Formula, Space group, Case, Theory, Remark, Result, lab value
VSbO₃, No. 148, -, r2SCAN+rVV10, the magnetic order is undecided, magnetization M 0.00 Bohr magnetons per atom, -
α-PbO2-type zinc(II) fluoride, -, -, derived from first-order quasi-harmonic phonons in HSE06 (with r2SCAN's k-mesh correction), -, "Δα (highest minus lowest axial CTE, HSE06, T = 300 K) 8.0 ppm/°C", -
RbLu₇Ga₆Si₂O₂₄, No. 5, -, "r2SCANh, of the electrons alone, at long wavelengths", -, refractive index 1.793; birefringence magnitude 0.075, -
ScAl7N8, P3m1, -, "r2SCAN, for one domain at 0 K", -, abs(d33) 7.6 pC/N, -
Cs₂Se₂S, No. 26, (110) slab, r2SCAN, -, γ_surf 0.15 J/m2, -
yttrium dititanate, No. 2, -, r2SCAN, -, elastic shear modulus 86 GPa; Young modulus 221 GPa, -
Pd₂CuZn₂Al, No. 26, -, r2SCAN, -, spectral width of the hyperbolic region 0.00 eV; C* value in CIELAB colour space 36; CIE L* 89; a* -1; CIELAB b* 36; minimum plasma energy over polarizations 6.91 eV, -
KBaBiUO₇, No. 74, "temperature: 900, bands: hse06, carriers: electrons, doping: 19", r2SCAN's bands fitted to HSE06's (without spin-orbit coupling), -, HSE06 bandgap used in the calculation 2.74 eV, -
MgZnAsBr, No. 164, "temperature: 900, bands: hse06, carriers: electrons, doping: 19", phonons at Γ and the response to a field (r2SCAN), -, static relative permittivity supplied to AMSET 13.6; effective PO phonon energy ħω_PO 32 meV, -
Sr₄Cu₂O₇, No. 12, temperature: 300, Boltzmann equation in the hybrid HSE06, -, "average κL at 300 K (HSE06, BTE) 2.11 W/m-K; lattice thermal conductivity along the least conductive direction at 300 K (BTE, HSE06) 1.94 W/m-K; anisotropy factor κ_lat(max)/κ_lat(min) at T = 300 K from the BTE with the HSE06 hybrid functional 1.25; average frequency-normalised phonon broadening at 300 K at the HSE06 level 3.1 %; relative coherence contribution to the lattice thermal conductivity at 300 K (HSE06) 19 %", -
CaZr₂Ge₂O₆(BO₃)₂, No. 148, (101̄7) slab, r2SCAN, -, γ_surf 1.09 J/m2, -
Mg₂ZnGa, No. 140, -, r2SCAN, -, spectral width of the hyperbolic region 0.00 eV; C* value in CIELAB colour space 2; CIE L* 93; a* 0.00; CIELAB b* 2; minimum plasma energy over polarizations 5.60 eV, -
wurtzite AlAs, P63mc, carriers: holes, "a model fitted to full electron-phonon transport (PBEsol, on bands fitted to HSE06's, with spin-orbit coupling)", -, "p-type PF_max (averaged over directions, model fitted to full electron-phonon matrix elements) 12 μW/(cm K²)", -
Mo₂Tc, No. 164, (101̄1) slab, r2SCAN+rVV10, -, γ_surf 3.39 J/m2, -
Rb₂MgI₄, No. 11, -, HSE06, -, computed band gap 4.62 eV, -
Mg₃NiO₄, No. 123, "temperature: 300, grain: 20", "Boltzmann equation in PET-OMat, on a structure that the potential relaxed and DFT didn't", -, "mean lattice thermal conductivity κL at 300 K (BTE, machine learning potential) 24.99 W/m-K; phonon thermal conductivity in the direction of highest conductivity at 300 K from Boltzmann transport calculations with an ML potential 26.00 W/m-K; lattice thermal conductivity along the least conductive direction at 300 K (BTE, machine-learned potential) 22.96 W/m-K; lattice thermal conductivity anisotropy ratio κ_max/κ_min at 300 K (BTE, machine-learned potential) 1.13; isotropic average of κl at 300 K in the absence of isotopic disorder (MLFF-based Boltzmann transport calculation) 26.26 W/m-K; average phonon linewidth-to-frequency ratio at 300 K from the Boltzmann transport equation with a machine-learned interatomic potential 1.17 %", -
Zn₃MnO₄, No. 156, -, r2SCAN+U, -, cell volume per atom 12.2 Å³/atom, -
CoAl5(BO3)6, P21/c, -, HSE06, -, "phonon MFP at 50% of cumulative κL at 300 K from the HSE06 Boltzmann transport equation 44.3 nm; HSE06-BTE average κ_lat at 300 K with no isotope scattering 31.20 W/m-K; τ_4ph⁻¹/τ_tot⁻¹ for heat-carrying phonons at T = 300 K (HSE06, Boltzmann equation) 2.2 %; lattice thermal conductivity along the most conductive direction at 300 K from the Boltzmann transport equation with HSE06 34.58 W/m-K", -
Co₃Pt, No. 221, -, r2SCAN, -, highest magnetic moment on any atom 2.12 μ_B; magnetization 1.53 T; abs(P(EF)) 67 %; energy of the lowest non-ferromagnetic order relative to the ferromagnetic state 165 meV per magnetic atom, Co3Pt (phase not stated): saturation magnetisation = 1.382 T (chemically ordered)
Ge₅SbTe₄, No. 139, start: r²SCAN, G₀W₀@r2SCAN, -, "G0W0 quasiparticle lifetime of electrons 2 eV above the Fermi level 16.5 fs; inelastic mean free path of electrons at 2 eV from one-shot GW 22.0 nm; G0W0 hole lifetime at 2 eV 11.4 fs; hole λ_inel (2 eV, G₀W₀) 11.2 nm; inelastic mean free path of electrons at 5 eV from one-shot GW 3.1 nm", -
Sm₄Al₂O₉, No. 14, -, HSE06, 4f levels left out, computed band gap 5.71 eV, -
La₆Ni₆P₁₆S, No. 8, -, r2SCAN, -, cell volume per atom 18.3 Å³/atom, -
Ag2Sn, P-3m1, (01-11) surface, r2SCAN+rVV10, -, work function Φ 4.34 eV, -
B₂Te₂O₉, No. 13, temperature: 300, "Boltzmann equation in PET-MAD, on a structure that the potential relaxed and DFT didn't", -, "MLIP-BTE fraction of phonon thermal conductivity arising from intermode tunneling at 300 K 21.31 %; fraction of the scattering of heat-carrying phonons arising from four-phonon (4ph) processes at 300 K in a Boltzmann transport calculation with a machine learning interatomic potential (MLIP) 23.2 %; MFP below which phonons contribute 50% of κ_lat at 300 K (ML potential, BTE) 7.7 nm; κL along a at 300 K (MLIP, BTE) 2.67 W/m-K; κph,b (300 K, MLIP + BTE) 2.10 W/m-K; lattice thermal conductivity along the c axis at 300 K (BTE, MLIP) 1.89 W/m-K", -
Sc4Pd, I4/mmm, start: r²SCAN, G₀W₀@r2SCAN, -, "G0W0 quasiparticle lifetime of electrons 2 eV above the Fermi level 3.1 fs; inelastic mean free path of electrons at 2 eV from one-shot GW 0.5 nm; G0W0 hole lifetime at 2 eV 2.0 fs; hole λ_inel (2 eV, G₀W₀) 1.1 nm; inelastic mean free path of electrons at 5 eV from one-shot GW 0.3 nm", -
YPaO4, P4/mmm, temperature: 300, Boltzmann equation in r2SCAN, -, "κl,avg at T = 300 K (r²SCAN) 11.8 W/m-K; worst-direction phonon thermal conductivity kph at 300 K (Boltzmann transport, r2SCAN) 10.13 W/m-K; ratio of largest to smallest principal lattice thermal conductivity at 300 K from the phonon Boltzmann equation at the r²SCAN level 1.24; r2SCAN BTE mode-averaged phonon linewidth normalized by frequency at 300 K 2.48 %; Wigner coherence term as a fraction of the total lattice thermal conductivity at 300 K (r2SCAN, Boltzmann transport) 4.41 %", -
LiNiAsO₄, No. 74, (001) slab, r2SCAN+U, -, γ_surf 1.02 J/m2, -
VO(PO4), P4/n, -, r2SCAN+rVV10, -, "computed smallest direct band-gap energy Eg,dir 2.41 eV", -
CsGeSbS₄, No. 4, -, HSE06, -, "computed smallest direct band-gap energy Eg,dir 2.83 eV", -
NaScTi₇O₁₆, No. 25, -, B3LYP, -, electronic dielectric constant 3.73; lowest optical phonon frequency ω_opt(Γ) 58 cm^-1; highest zone-centre vibrational frequency including the LO shift 870 cm^-1, -
Ti7NbN8, P63/mmc, (10-10) surface, r2SCAN, -, work function Φ 3.79 eV, -
ordered Mg₀.₂Zn₀.₈S, No. 82, (100) slab, r2SCAN, -, γ_surf 0.73 J/m2, -